LDA run on rutile-phase TiO₂ containing 1 Bi and 1 Ta in place of Ti atoms per 16 formula units, minimum-energy configuration among those tried, relaxed to σ = 0, SG C2, ideal rutile axes a ≤ b, one domain, 0 K, constant strain (remark: the same calculation in r2SCAN+rVV10 missed its lab check; the rutile cell can't hold a distortion that may lower it; a very soft mode makes the permittivity uncertain along one axis; functionals disagree on how polar it is; the cell is polar, so this may be a frozen ferroelectric's response; undoped rutile TiO2 comes out much too soft) finished: lowest principal static permittivity = 187, middle principal static permittivity = 251, highest principal static permittivity = 640
harmonic transition-state theory on rev-vdW-DF2 run on reaction HCOOH* → CHOH* + O* on Rh(111) precovered with 1.3 hfac per nm², 1.57 nm² cell, hfac: hexafluoroacetylacetonate (remark: this method missed its lab check on clean surfaces' barriers; the barrier may be too high, as the path starts above the reactants' lowest state; any barrier to entering the layer is left out) finished: log10 of the reaction probability per collision from the gas (300 °C, if the layer doesn't block it) = -6.1
r2SCAN+rVV10 run on free-standing GeO₂ in the rutile structure (P42/mnm, (100) slab, thickness = 6 cation layers), 2×2 supercell, 3 H₂O adsorbed on each surface per 51 Å² cell (remark: this method missed its lab check) finished: surface energy (mean of both faces, relative to the crystal and free H2O at 0 K) = 0.2 J/m2, energy change from the bare film (per H2O taken up, negative if favorable) = -1.318 eV
r2SCAN-D4/SMD//B3LYP-D4 run on aqueous oxidation of the Si-Si bond of SiH(OSiH3)2-SiH3 (a cluster model of silicon's native oxide) by H2O2 with F⁻, microsolvated by 3 additional waters, 1 M etchant with its components preassociated, oxidation via a stepwise route (remark: this method missed its lab check; the change with temperature is unreliable) finished: log10 of the Eyring rate per bond in s⁻¹ (80 °C, 1 mol/L of preassociated etchant) = 5.3
PBEsol run on OH-terminated α-cristobalite SiO₂(101) with 4.9 single Si-OH groups per nm², band of the rock of CH3 bonded to C (mixed with the C-C stretch of CH3 bonded to C; the 3rd highest in wavenumber of 3 such; 2 modes per cell) at the reacting site after the step O-SiMe3* + AlMe2(OiPr) → O-AlMe(OiPr)* + SiMe4 (earlier: SiMe3(NMe2) binds at O-H and loses NMe2 as HNMe2), in-plane cell area of 1.6 nm² (remark: not checked against measurements; the product may have lower forms; rough, from few k-points) finished: infrared intensity (per cell, summed over both in-plane directions) = 0.9 km/mol
r2SCAN run on wurtzite gallium nitride, B_Ga-Sc_Ga associate, charge +1, Cs symmetry, local vibrational mode: the 6th highest of 8, in a phonon gap (remark: its lab check passed, but had no case like this) finished: harmonic wavenumber = 440 cm-1, harmonic wavenumber (¹⁰B in place of ¹¹B at the defect's B) = 445 cm-1
PBEsol run on anatase TiO₂ co-doped with 1 Zn and 2 Ta on Ti sites per 16 formula units, lowest in energy of the arrangements tried, relaxed to σij = 0, P-4m2 space group, indexed on the ideal anatase cell with a ≤ b (remark: not checked against measurements) finished: lattice constant a = 3.782 Å, lattice constant b = 3.782 Å, lattice constant c = 9.716 Å, volume per formula unit = 34.75 Å³
rev-vdW-DF2 run on 6-atom Rh nanocluster on the clean surface of hexagonal La₂O₃, (0001) orientation, most favorable adsorption geometry found, cluster unreacted with the surface (remark: the same calculation in r2SCAN+rVV10 missed its lab check) finished: binding energy per atom against isolated adatoms (positive if bound) = 1.55 eV, energy to detach one atom as an isolated adatom = 2.22 eV, energy per atom relative to the bulk metal = 1.89 eV, binding energy per atom against free atoms (positive if bound) = 4.23 eV, energy to split into adsorbed clusters of 4 and 2 atoms = 3.38 eV, energy to split into adsorbed clusters of 3 and 3 atoms = 4.21 eV